formula; symmetry; case; functional; remark; result
Si(001)–Si4O5N2 interface; -; "added F atom (bonded to 1 Si at 1.66 Å; 0.6 Å into the Si from the interface) at a regular Si-Si bond with added F (charge +1; 0.9 Å into the Si from the interface) in a stack"; HSE06 ΔSCF; "atoms' shifts narrowly missed their lab check; one small model of the interface"; F 1s peak position in binding energy (zero at the Si VBM, one-point experimental calibration) 686.27 eV
(10-10) face of GaN whose topmost Ga atoms each carry one NH2 and whose topmost N atoms each carry one H; -; band of the N-H stretch of weakly hydrogen-bonded NH bonded to three Ga (one mode per cell) at the reacting site after the step N-H* + HfCl4 → N-HfCl3* + HCl, 1.0 nm² per periodic cell; rev-vdW-DF2; the product may have lower forms; harmonic wavenumber 3249 cm^-1
ditantalum nitride; P-31m; C interstitial migration, C on the N site with that atom kicked out in the ground state, along the fastest diffusion direction, in the (001) plane; r²SCAN+rVV10 + harmonic transition-state theory on rescaled r²SCAN geometries and vibrations; "not checked against measurements; the lowest interstitial has a host atom off its site, which may take a high barrier to reach; in the undisturbed crystal it would dissolve less, bind to vacancies more strongly and perhaps move faster; reaching this path from the most stable site may cost more"; "log10 of the diffusion coefficient in m²/s at 100 °C -50.7; log10 of the diffusion coefficient in m²/s at 400 °C -31.3; log10 of the diffusion coefficient in m²/s at 800 °C -22.4; Arrhenius activation energy E_a of diffusion at 400 °C 3.21 eV; log10 of the diffusion pre-exponential factor D_0 (m²/s) at 400 °C -7.3"
gaseous Fe(C18H26Si) (C18H26Si has SMILES CC1(C)C=C[C-]([Si](C)(C)[C-]2C=CC(C)(C)C=C2)C=C1); -; from the crystal with space group P21/c, Z = 4 per primitive cell; rev-vdW-DF2; -; "dipole moment magnitude 0.96 D; average Fe–C bond length 2.065 Å"
gas-phase formation of SiH(NH2)3 and CH4 from SiH(CH3)(NH2)2 and NH3 by protonolysis; -; -; ωB97M-V//ωB97X-D3(BJ); -; "κ_Eckart (highest TS, 100 °C) 4.2; κ_Eckart (highest TS, 200 °C) 2.2; κ_Eckart (highest TS, 300 °C) 1.7; κ_Eckart (highest TS, 400 °C) 1.4"
initially bare monoclinic HfO2(-111), after adding 10.7 HF per nm²; -; one impact of a neutral 50 eV Ar atom, incidence along the surface normal, lateral distance 1.26 Å to the H atom 0.3 Å below the top and 1.79 Å to the F atom 0.2 Å below the top, slab temperature 0 K; r²SCAN molecular dynamics; "not checked against measurements; the total energy wasn't well conserved; one trajectory, not a mean"; "kinetic energy retained by the reflected argon 6.61 eV; E_f/E_i of the scattered Ar 13.2 %; kinetic energy of the HF ejected from the front 4.51 eV; rotational and vibrational kinetic energy of the HF ejected from the front (as it comes clear) 2.00 eV"
(111) face of silicon with F at a coverage of 0.9 nm⁻² substituting for Cl in an original termination of one Cl per outermost atom; -; recoil ejection of F from the surface, F bonded to 1 surface Si atom and 0.46 Å lower than the highest atom, initial velocity along the outward normal, 1.15 nm² supercell, T = 0 K; r²SCAN; Bader's method divides the host's own bonds unreliably; average Bader charge on the bonded Si neighbours prior to recoil 0.77 e
uncovered (0001) face of ruthenium; -; "band of the C-H stretch of CH3 bonded to C (the 3rd highest in wavenumber of 3 such; one mode per cell) at the reacting site after the step Cu(acac)2 → Cu(acac)* + acac*, 1.0 nm² per periodic cell"; r²SCAN+rVV10; "not checked against measurements; the product may have lower forms"; per-cell infrared absorption intensity for light polarized normal to the surface 0.8 km/mol
fluorinated α-Al2O3(0001), with 10.2 F per nm²; -; ligand transfer F* + GeCl4 → Cl* + GeFCl3, which hands Cl to a top Al atom (originally bonded to 2 O and 2 F), 1.37 nm² cell; ωB97M-V//r²SCAN+rVV10; "not checked against measurements; the starting site has a lower form"; "energy of the most stable bound state found, relative to the separated reactants -0.67 eV; reaction energy from the most strongly bound state found to the separated products 0.94 eV"
uncovered (111) face of aluminum; -; band of the antisymmetric deformation of CH3 bonded to N (4 modes per cell) at the reacting site after the step SiMe3* → SiMe2* + Me* (earlier: SiMe3(NMe2) dissociates at its bond to NMe2), 1.1 nm² per periodic cell; rev-vdW-DF2; "not checked against measurements; the product may have lower forms"; per-cell infrared absorption intensity for light polarized normal to the surface 7.3 km/mol
a Ga vacancy near the interface of Al2O3 on As-terminated In0.5Ga0.5As(001); -; 5.4 Å into the In0.5Ga0.5As from interface 2, the lower As-terminated (001) face of In0.5Ga0.5As against Al2O3, at a site bonded to 4 As; HSE06; one site in one model; "net spin moment, q = -3 0.00 μB; minimum As–As distance across the vacancy (q = -3) 3.49 Å"
AlMe2(OiPr) adsorbed on bare GaAs(110); -; molecular adsorbate, areal density 0.74 nm⁻²; RPBE-D3//r²SCAN+rVV10; "the same calculation in r2SCAN+rVV10 missed its lab check; counts from the monomer, though the vapour can be largely dimers"; adsorption energy E_ads (negative = exothermic) -1.39 eV
Ga_Si defect near the interface of Si3N4 with the polar faces of GaN; -; 5.0 Å into the amorphous Si3N4 from interface 2, the N face, (000-1), of GaN against Si3N4, at a site bonded to 4 N; TASK; "one site in one model; the same calculation in HSE06 missed its lab check"; thermodynamic charge transition level ε(0/-1) referenced to the GaN valence band maximum 1.78 eV
ScAl7N8; Cm; Sc-site Er (ErSc), ordered compound, μ_i set to the pure elements; r²SCAN with HSE06 band edges; "the guest's 4f shell is frozen; not checked against measurements"; "energy of defect formation with the Fermi level at the gap centre 1.29 eV; preferred defect charge q with the electron chemical potential at mid-gap 0.00 e"
Sr/Ta co-substituted Hf0.5Zr0.5O2 (monoclinic, P21/c) with cation fractions of 6.25% and 12.5%, respectively; -; unstressed, disorder represented by a single Hf13Zr13Ta4Sr2O64 quasirandom cell; HSE06; not checked against measurements; average high-frequency dielectric constant ε_∞ 4.41
monoclinic zirconia; -; C–La complex (CO–LaZr), lowest-energy configuration for each charge state; r²SCAN; "the supercell may bias an open shell's anisotropy; not checked against measurements"; "slope of the defect formation energy versus biaxial strain in the (001) plane (tensile positive) for charge state 0 -227 meV/%; dE_f/dε (uniaxial stress ∥ [100], tensile ε > 0, q = 0) -64 meV/%"
amorphous ternary oxide containing gallium and zinc in a mole ratio of 1 to 1; -; 36 Ga atoms, sample 3, generated by quenching, no defect introduced; LAK on r²SCAN geometries; "such values missed their lab check; a learned potential made the glass"; "mean absolute ⁷¹Ga NQCC (C_Q) over all Ga nuclei 16.5 MHz; ⁷¹Ga QCC C_Q (mean magnitude over the 28 atoms with oxygen coordination number 4) 15.6 MHz; ⁷¹Ga QCC C_Q (mean magnitude over the 8 atoms with oxygen coordination number 5) 19.7 MHz"
bixbyite indium oxide; -; Mg–Zn complex (MgIn–ZnIn), net charge 0, at the In lattice position having 6 O atoms 2.13 to 2.23 Å away; r²SCAN; such values missed their lab check; "initial-state ΔE_B(O 1s), defective minus perfect crystal, for a single atom 3.1 Å from the defect centre (lower signed value of 2 site types there) -0.12 eV; O 1s BE(defective) − BE(pristine), initial state only, single atom, higher-valued of 2 kinds of site at 3.1 Å from the defect centre 1.91 eV; initial-state O 1s core-level shift ΔE_B with respect to the perfect crystal for the atom at 3.5 Å from the defect centre -0.29 eV; initial-state O 1s core-level shift ΔE_B with respect to the perfect crystal for the atom at 3.8 Å from the defect centre -0.12 eV; initial-state O 1s core-level shift ΔE_B with respect to the perfect crystal for the atom at 5.7 Å from the defect centre 0.39 eV; initial-state O 1s core-level shift ΔE_B with respect to the perfect crystal for the atom at 6.0 Å from the defect centre 0.33 eV"
the reaction Co(tmeda)Cl2* → Co(CH3N(CH3)CH2CHN(CH3)CH3)Cl2* + H* on Si-terminated CoSi2(111); -; tmeda: tetramethylethylenediamine; optB88-vdW//rev-vdW-DF2; "this method puts whole depositions too far uphill; a bond is so stretched that an adsorbate may be little more than its pieces"; ΔE_rxn (species adsorbed separately) -0.04 eV
V_O–F complex near the SiO2/polar Al0.25Ga0.75N interface; -; Al0.25Ga0.75N(0001) metal face/a-SiO2 interface 1, 1.0 Å into the SiO2; HISS; "one site in one model; a metastable level in HSE06; the same calculation in HSE06 missed its lab check"; "thermodynamic charge transition level ε(+1/0) referenced to the Al0.25Ga0.75N valence band maximum 4.25 eV; thermodynamic charge transition level ε(0/-1) referenced to the Al0.25Ga0.75N valence band maximum 3.74 eV"
Ti diffusion along the coincidence interface of Cu(111) with two sheets of graphene; -; near-coincidence match of 12:13 surface cells, in-plane rotation 16.1°, misfit accommodated by straining graphene -1.5% and -1.5%; RPBE+D4; "the same calculation in r2SCAN missed its lab check; an idealized interface; its electronic state is unsure; its dispersion energy is unsure"; "E(substitutional Ti) − E(most stable Ti state there) 0.00 eV; Ti interstitial(cy) energy relative to the Ti ground-state configuration there 1.24 eV"
La atom occupying an Ta site in amorphous Ta75Si25; -; avg. over sites; RPBE on r²SCAN geometries; "not checked against measurements; a learned potential made the glass; only 1 site gave a value; sites were chosen for an easy hop of the host's atom"; migration energy for exchange with a neighbouring Ta vacancy 0.15 eV
aqueous Si-Si bond oxidation by H2O2 with added NH3 in the SiH2(OH)-SiH3 cluster used to model silicon; -; stepwise oxidation mechanism, with 3 additional explicit waters, etchant as a preformed complex at 1 M; PBE0-D3(BJ)/SMD//B3LYP-D4; this method missed its lab check; "Gibbs energy change ΔG for forming the prereaction complex from the separated reactants at 25 °C 9.8 kJ mol⁻¹; G_rel of the Si–O bond-forming, H-transfer transition state TS1 (25 °C, zero at separated reactants) 36.5 kJ mol⁻¹; free energy ΔG of the reaction intermediate referenced to infinitely separated reactants (adduct, 25 °C) 34.7 kJ mol⁻¹; Gibbs free energy change from the separate reactants to transition state 2 (Si–O bond formation, Si–Si and O–O bond rupture, H transfer) at 25 °C 44.8 kJ mol⁻¹; G(product complex) − G(separated reactants) at 25 °C -499.5 kJ mol⁻¹"
a-InGaZnO (In:Ga:Zn = 3:2:1); -; O atom (neighbours In at 2.10 Å (which has 6 O), In at 2.18 Å (6 O), In at 2.19 Å (5 O), In at 2.64 Å (6 O)), defect-free, melt-quenched sample 8, broadened by 1 eV, energy scale aligned to the experimental peak of ZnO; r²SCAN with a full core hole; "such values missed their lab check; a learned potential made the glass"; "O K-edge onset energy (σ = 0.25 Mb) 531.25 eV; O K-edge XAS intensity-weighted average energy (IWAE, 528–548 eV) 538.20 eV; photon energy of the 1st of 2 absorption maxima at the oxygen K edge 532.8 eV; absorption peak position E_peak at the O K edge (peak 2 of 2) 539.7 eV"